| Formula | Space group | System | Functional | Remark | Result |
|---|---|---|---|---|---|
| In3Ga3AsSb5 | P3m1 | point defect V_In (q = 0) (site 3 of 3), 36-atom supercell, elemental reference states | DFT-LDA | doubtful: it includes the strain energy of another functional's geometry | formation enthalpy 1.94 eV |
| (11-20) ordered In0.6Al0.4Sb surface | R3m | thickness t = 9.0 Å | HSE06 hybrid DFT | - | γ_surf 0.46 J/m2 |
| (100) ZrGa2Al surface | I-4m2 | thickness t = 3.9 Å | MS-B86bl | doubtful | density of states within about 0.2 eV of the Fermi energy 0.462 states/eV per atom |
| Ta3W2Mo | P3m1 | (11-20) surface, 9.1 Å film | rev-vdW-DF2 | doubtful | density of states within about 0.2 eV of the Fermi energy 0.803 states/eV per atom |
| PtPd9Au2 | P4/mmm | point defect V_Au (q = 0), supercell of 24 atoms | HSE06 hybrid DFT | - | density of states within about 0.4 eV of the Fermi energy 1.048 states/eV per atom |
| A15 Cr3Ge | - | point defect Ni_Ge, 1/8 substitution | OFR2 | doubtful: it includes the strain energy of another functional's geometry | substitution energy 0.68 eV |
| SrIrZnGa | R3m | neutral Sr vacancy, 32-atom cell, from the pure elements | HSE06 hybrid DFT | doubtful: it includes the strain energy of another functional's geometry | formation enthalpy 2.69 eV |
| Zr3Ag5 | P4/mmm | (110) surface, 4.7 Å film | GGA-PBEsol | - | workfunction 4.15 eV |
| In3Ga5Sb8 | Pmm2 | As substituting for Sb (site 2 of 6), 1 in 16 | B1WC | doubtful: differences from other cells or methods may come from unequal k-meshes, smearings or other settings | calculated maximum gap around the Fermi energy 0.529 eV; calculated ε(lowest unoccupied) − ε(highest occupied) 0.529 eV |
| D022 VAl3 | - | point defect Si_V, 1/9 substitution | r²SCAN+SOC | - | substitution energy 3.64 eV |
| Zr2GaC | R3m | In substituting for Ga, 1 in 7 | GGA-PBEsol | - | density of states within about 0.4 eV of the Fermi energy 0.447 states/eV per atom |
| BiIn2Sb3Te9 | Cm | two-dimensional structure, 1 ML | r²SCAN+D3(BJ)-ATM | - | EA 4.75 eV |